formula & symmetry & theory & result \\
\hline
AmFrBr₆ & R3̄m, no. 166 & r²SCAN+rVV10 & mean atomic volume 37.0 Å³ per atom \\
HgCeCsBr₆ & P312, no. 149 & r²SCAN+rVV10 & net magnetic moment μ 0.11 μ_B/atom \\
Au₃KTe₂ & P3̄m1, no. 164 & r²SCAN+rVV10 & electron mass m* in the basal (ab) plane 0.49 m₀; electron effective mass along [001] 0.89 m₀ \\
BiY₆Sb₅ & C2/m, no. 12 & r²SCAN+rVV10 & maximum ρλ over the transport axes 74.1 ×10⁻¹⁶ Ω m² \\
Ni₁₄MnTa & P4/mmm, no. 123 & r2SCAN & m(Ta) -0.16 μ_B; m(Mn) 3.65 μ_B \\
Ga₂Ni₂Sr & P4/nmm, no. 129 & r2SCAN & ħω_p (intraband, unscreened) 4.53 eV; lowest of the three principal unscreened plasma energies 3.15 eV; lowest-energy plasmon 12.61 eV; plasmonic quality factor −ε_1/ε_2 at 633 nm 0.71; solar absorptivity of the opaque material 33 %; visible light transmission (VLT) through a 10 nm film 34 % \\
Os₂NaK₃O₈ & P3̄m1, no. 164 & r2SCAN & electric field gradient V_zz at Na -0.60 ×10²¹ V/m²; η of the EFG at Na 0.00; Na quadrupolar coupling magnitude 1.51 MHz; maximum sodium nuclear quadrupole resonance (NQR) frequency 0.753 MHz \\
BaTe2 & C2/c & r²SCAN+rVV10 & number of 5p electrons per barium atom in filled states 6.0; occupied Ba 5p band centre relative to the VBM -12.98 eV; number of 5s electrons per tellurium atom in filled states 1.9; occupied Te 5s band centre relative to the VBM -10.27 eV; number of 5p electrons per tellurium atom in filled states 4.8; occupied Te 5p band centre relative to the VBM -1.77 eV \\
Zr₅N₆ & C2/m, no. 12 & r2SCAN & R at λ = 450 nm 28 %; R at λ = 550 nm 14 %; R at λ = 633 nm 14 %; R at λ = 650 nm 20 % \\
SnLa₂SrO₆ & R3, no. 146 & r2SCAN & electron band mass 0.59 m₀ \\
Sc₄BiTe₃ & Cmmm, no. 65 & r²SCAN+rVV10 & elastic tensor component C44 21.0 GPa; elastic tensor component C55 73.3 GPa; elastic tensor component C66 21.2 GPa \\
C15 Al₂Ca & - & r2SCAN & average Bader volume of Ca 14.6 Å3; average Bader volume of Al 24.5 Å3 \\
Sn₅Cu₂Yb₄ & Pmmn, no. 59 & r2SCAN & average Bader volume of Yb 18.2 Å3; average Bader volume of Cu 17.0 Å3; average Bader volume of Sn 32.2 Å3 \\
RhSeBr & C2/m, no. 12 & r²SCAN+rVV10 & m_h* at 2° from [101̄] 0.83 m₀; hole effective mass along [010] 1.7 m₀; valence-band hole effective mass at an angle of 22° to the reciprocal axis c* 2.3 m₀ \\
Zr5Ga2Bi & I4/mcm & r2SCAN & maximum ρλ over the transport axes 23.5 ×10⁻¹⁶ Ω m² \\
CdZn(SeCN)₄ (zinc cadmium selenocyanate) & I4̄, no. 82 & r2SCAN & average Cd Bader charge 0.83 e; average Zn Bader charge 1.40 e; average C Bader charge 0.80 e; average N Bader charge -1.42 e; average Se Bader charge 0.06 e \\